Relaxed structures from a DFT study of a free-standing (001) film of 6 cation layers cut from antipolar orthorhombic (Pbca) Hf0.5Zr0.5O2; indexed on a 10.0 × 5.2 × 5.1 Å cell, Hf and Zr in alternate planes, with 2 HF taken up on each face per 53 Å² cell

They can include metastable forms, forms that only their symmetry keeps from distorting, and reference structures, such as a clean host or a free molecule. Many lattices were held, and may come from another functional. Learned potentials proposed many of the starting structures, and made any amorphous part.

A film (4 F, 4 H, 12 Hf, 48 O and 12 Zr atoms), relaxed in r2SCAN+rVV10:
80
Lattice="5.238 0 0 0 10.0239 0 0 0 30.5" pbc="T T F"
H 2.214 5.523 7.024
H 4.911 9.594 7.008
F 4.423 6.238 7.332
F 1.849 8.766 7.278
O 1.754 5.084 7.75
O 4.447 10.012 7.742
O 1.946 1.921 8.524
O 4.581 3.106 8.608
Zr 2.876 8.889 8.942
Zr 2.728 3.668 9.018
Hf 0.249 6.152 8.97
Hf 0.126 1.336 9.056
O 1.93 7.186 9.616
O 4.568 7.874 9.585
O 3.953 5.271 10.112
O 1.342 9.815 10.097
O 3.851 0.288 10.194
O 1.239 4.763 10.209
O 0.59 2.062 11
O 3.184 2.948 11.011
Hf 2.448 6.171 11.429
Zr 5.075 8.849 11.431
Hf 2.416 1.128 11.504
Zr 5.026 3.875 11.487
O 0.664 7.101 12.087
O 3.272 7.929 12.054
O 3.99 0.242 12.708
O 1.367 4.793 12.719
O 3.878 5.267 12.716
O 1.26 9.792 12.706
O 1.978 2.06 13.424
O 4.607 2.938 13.445
Hf 0.177 1.151 14.009
Zr 2.79 3.839 14.005
Hf 0.193 6.157 13.975
Zr 2.81 8.853 13.977
O 1.973 7.095 14.598
O 4.606 7.927 14.566
O 3.872 0.243 15.246
O 1.362 9.8 15.247
O 1.252 4.788 15.259
O 3.98 5.255 15.259
O 0.642 2.084 15.907
O 3.246 2.915 15.939
Hf 2.421 1.145 16.53
Zr 5.042 3.841 16.528
Hf 2.438 6.163 16.496
Zr 5.062 8.85 16.501
O 0.636 7.071 17.081
O 3.245 7.95 17.059
O 3.974 0.255 17.789
O 1.354 4.779 17.799
O 3.863 5.253 17.797
O 1.247 9.805 17.785
O 1.95 2.088 18.418
O 4.58 2.917 18.45
Hf 0.199 6.139 19
Zr 2.827 8.886 19.018
Hf 0.166 1.16 19.076
Zr 2.778 3.837 19.074
O 2.025 7.073 19.504
O 4.669 7.96 19.493
O 4.002 5.299 20.311
O 1.375 9.775 20.296
O 3.9 0.259 20.392
O 1.272 4.803 20.409
O 0.685 2.173 20.89
O 3.284 2.862 20.921
Hf 2.489 6.348 21.448
Hf 2.365 1.139 21.535
Zr 5.125 8.68 21.486
Zr 4.977 3.876 21.563
O 3.271 8.119 21.894
O 0.669 6.934 21.98
O 0.862 0.071 22.755
O 3.405 5 22.763
F 3.431 1.225 23.172
F 0.767 3.754 23.228
H 0.404 0.509 23.482
H 2.935 4.579 23.492

A film (4 F, 4 H, 12 Hf, 48 O and 12 Zr atoms), relaxed in r2SCAN+rVV10:
80
Lattice="5.238 0 0 0 10.0239 0 0 0 31.1" pbc="T T F"
H 4.626 5.991 6.999
H 5.039 9.468 7.746
O 4.539 6.36 7.877
F 1.799 8.884 7.901
O 4.472 9.972 8.347
F 1.714 4.978 8.376
O 1.952 1.915 9.14
O 4.577 3.08 9.198
Zr 2.885 8.878 9.533
Zr 2.731 3.653 9.64
Hf 0.237 6.161 9.582
Hf 0.128 1.316 9.656
O 1.957 7.155 10.178
O 4.571 7.863 10.225
O 3.951 5.253 10.714
O 1.349 9.797 10.706
O 3.85 0.277 10.799
O 1.246 4.762 10.826
O 0.591 2.053 11.601
O 3.19 2.936 11.608
Hf 2.453 6.169 12.03
Zr 5.07 8.85 12.047
Hf 2.415 1.116 12.108
Zr 5.036 3.869 12.094
O 0.672 7.098 12.686
O 3.269 7.927 12.668
O 3.988 0.244 13.319
O 1.372 4.793 13.329
O 3.882 5.264 13.316
O 1.261 9.791 13.319
O 1.978 2.062 14.026
O 4.609 2.937 14.05
Hf 0.179 1.152 14.618
Zr 2.793 3.838 14.611
Hf 0.197 6.157 14.578
Zr 2.812 8.853 14.588
O 1.973 7.096 15.208
O 4.611 7.928 15.172
O 3.875 0.243 15.857
O 1.254 4.789 15.866
O 3.984 5.256 15.864
O 1.365 9.802 15.858
O 0.645 2.086 16.515
O 3.249 2.915 16.546
Hf 2.424 1.146 17.141
Zr 5.045 3.843 17.135
Hf 2.44 6.164 17.104
Zr 5.065 8.851 17.11
O 0.64 7.073 17.692
O 3.248 7.951 17.668
O 3.976 0.255 18.4
O 1.357 4.78 18.408
O 3.865 5.254 18.405
O 1.249 9.806 18.396
O 1.952 2.09 19.028
O 4.582 2.917 19.058
Hf 0.201 6.14 19.61
Zr 2.829 8.887 19.628
Hf 0.168 1.161 19.687
Zr 2.781 3.838 19.683
O 2.026 7.075 20.116
O 4.67 7.96 20.105
O 4.003 5.3 20.92
O 1.377 9.775 20.907
O 3.902 0.259 21.004
O 1.274 4.803 21.019
O 0.687 2.174 21.501
O 3.287 2.862 21.53
Hf 2.367 1.14 22.146
Hf 2.49 6.348 22.059
Zr 5.126 8.68 22.098
Zr 4.978 3.877 22.174
O 3.274 8.118 22.507
O 0.671 6.933 22.593
O 0.863 0.07 23.366
O 3.407 5.001 23.374
F 3.427 1.23 23.786
F 0.769 3.756 23.838
H 0.413 0.506 24.099
H 2.937 4.577 24.101

A film (4 F, 4 H, 12 Hf, 48 O and 12 Zr atoms), relaxed in r2SCAN+rVV10:
80
Lattice="5.238 0 0 0 10.0239 0 0 0 31" pbc="T T F"
H 4.677 5.903 6.977
O 4.327 6.108 7.848
F 1.974 8.801 7.77
H 2.493 5.673 7.868
F 4.439 0.056 8.301
O 1.782 5.125 8.26
O 1.952 1.94 9.063
O 4.594 3.103 9.158
Zr 2.731 3.689 9.532
Hf 0.244 6.143 9.491
Zr 2.877 8.872 9.473
Hf 0.134 1.339 9.596
O 1.944 7.181 10.134
O 4.592 7.89 10.08
O 3.951 5.278 10.647
O 1.347 9.813 10.616
O 3.859 0.278 10.731
O 1.239 4.758 10.741
O 0.588 2.053 11.527
O 3.182 2.952 11.539
Hf 2.424 1.129 12.028
Zr 5.023 3.871 12.013
Hf 2.446 6.165 11.959
Zr 5.078 8.849 11.957
O 0.664 7.097 12.609
O 3.276 7.926 12.571
O 3.993 0.238 13.239
O 1.365 4.789 13.249
O 3.877 5.264 13.245
O 1.264 9.789 13.228
O 1.98 2.056 13.949
O 4.608 2.934 13.971
Hf 0.179 1.148 14.534
Zr 2.791 3.835 14.531
Hf 0.193 6.153 14.501
Zr 2.812 8.85 14.501
O 1.975 7.092 15.12
O 4.607 7.924 15.09
O 3.873 0.24 15.773
O 1.253 4.785 15.786
O 3.982 5.252 15.786
O 1.364 9.796 15.771
O 0.643 2.08 16.433
O 3.247 2.912 16.466
Hf 2.439 6.161 17.021
Zr 5.062 8.848 17.026
Hf 2.422 1.142 17.057
Zr 5.043 3.837 17.054
O 0.637 7.069 17.606
O 3.245 7.948 17.585
O 3.974 0.252 18.316
O 1.355 4.777 18.325
O 3.863 5.251 18.323
O 1.247 9.802 18.311
O 1.951 2.086 18.945
O 4.581 2.914 18.977
Hf 0.199 6.136 19.526
Zr 2.827 8.884 19.544
Hf 0.167 1.157 19.603
Zr 2.779 3.834 19.6
O 2.025 7.071 20.03
O 4.669 7.957 20.019
O 4.002 5.296 20.837
O 1.375 9.772 20.822
O 3.9 0.256 20.919
O 1.273 4.8 20.934
O 0.685 2.17 21.416
O 3.285 2.859 21.447
Hf 2.489 6.344 21.974
Zr 5.124 8.677 22.011
Hf 2.366 1.137 22.061
Zr 4.977 3.873 22.089
O 3.272 8.114 22.421
O 0.669 6.93 22.505
O 0.862 0.065 23.28
O 3.405 4.997 23.289
F 3.421 1.226 23.704
F 0.768 3.755 23.753
H 0.421 0.493 24.023
H 2.935 4.572 24.016
